[r²SCAN on r²SCAN+rVV10 geometries] a free-standing (100) film of 6 cation layers cut from polar orthorhombic (Pca21) ZrO2, polar axis c, 1×2 cell, bare, doped with 1 Be for Zr and 1 O vacancy per 51 Å² cell, dopants in the outermost cation layer (remark: the same calculation in r2SCAN+rVV10 missed its lab check; the doped film is only metastable with the dopants in the middle; includes a rearrangement of a face with the dopants in the middle): segregation energy from the film's middle (negative if favorable) = -1.834 eV per Be